DFT results

HSE12 predicts that the (001) face of Sn$_3$Sb$_2$As [I4/mmm] (film 17.9 angstroms in thickness) (remark: doubtful) has a density of states within about 0.2 eV of the Fermi level of 0.401 states/eV per atom.
DFT (PBEsol) predicts that the (11-20) surface of Ba2Pd6SiAs [R-3m] (10.0 Å film) has a work function of 3.94 eV.
DFT-LDA predicts that the (100) face of LaRhNiGa$_2$ [P4/nmm] (film 8.5 angstroms in thickness) has a density of states within about 0.2 eV of the Fermi level of 0.763 states/eV per atom.
DFT-LDA gives a neutral Zr-on-Ti antisite defect (site 5 of 5) in Zr$_2$Ti$_6$Si$_7$Ge [Cm] (32-atom supercell, elemental reference states) (remark: doubtful: it includes the strain energy of another functional's geometry) a defect formation energy of -0.56 eV.
r2SCAN meta-GGA gives an Y substitutional on La (15-fold site) in La$_4$Pd$_2$Sn$_5$ [C2/m] (1/12 substitution) a density of states within about 0.4 eV of the Fermi level of 0.474 states/eV per atom.
r2SCAN meta-GGA predicts that post-perovskite CaIrO$_3$ (remark: doubtful: two programs disagree under PBEsol) has a reflectance at 589 nm of 19.30 % and an extinction coefficient at 193 nm of 1.428.
DD-RSH-CAM predicts that a neutral Rh vacancy in YRhF6 [R-3] (32-atom cell) (remark: doubtful) has a theoretical widest gap near the Fermi level of 5.244 eV.
HSE06 hybrid DFT gives an Ag substitutional on Pt in CaPtP [P$\bar{6}$m2] (12.5% Ag-doped) a density of states within about 0.4 eV of the Fermi level of 0.296 states/eV per atom.
r2SCAN+rVV10 gives a neutral Tl monovacancy in LiTl$_2$GaF$_6$ [P$\bar{3}$m1] (30-atom host supercell) a net spin moment of the cell of 1 μB and a largest spin moment on one atom of 0.330 μB.
rVV10 predicts that a Cl substitutional on S (site 1 of 2) in SnPt$_3$S$_4$Se$_4$ [P$\bar{3}$m1] (1/16 substitution) has a substitution energy of 0.47 eV.
PET-OMat-S (machine-learned potential) predicts that a Nb substitutional on Ta (11-fold site) in TaRuB [Pmma] (1/12 substitution) has a substitution energy of 0.21 eV.
PET-MAD-S 1.6+D3(BJ) (machine-learned potential) gives Hg$_8$MgCdSe$_8$Te$_2$ [C2] a volume of 30.0 Å³ per atom.
HSE06 hybrid DFT predicts that a (110) film of Ag3Cu (about 8 Å thick ({100} on the underlying cubic axes), with Au for the outermost Ag) (remark: doubtful) has a density of states within about 0.2 eV of the Fermi level of 0.294 states/eV per atom.
r2SCAN meta-GGA predicts that a substitutional W impurity in Ni (6.25% W-doped) has a density of states within about 0.4 eV of the Fermi level of 1.124 states/eV per atom, a spin polarisation near the Fermi level of -67.14 %, a net spin moment of the cell of 7.844 μB and a largest spin moment on one atom of 0.820 μB.
r2SCAN+D3(BJ) predicts that the (101) face of Ca$_5$PdAg$_4$ [P4/mmm] (film 10.6 angstroms in thickness) has a theoretical band gap of 0.00 eV.
DFT (PBEsol) predicts that Zn$_4$SiGe$_3$O$_{12}$ [P$\bar{1}$] has a density of 6.387 g/cm³, a mean distance to the nearest neighbour of 1.884 Å, a lattice constant a of 4.963 Å, a lattice constant b of 5.042 Å, a lattice constant c of 7.268 Å and a mean distance from Ge to its 6 nearest neighbours of 1.910 Å.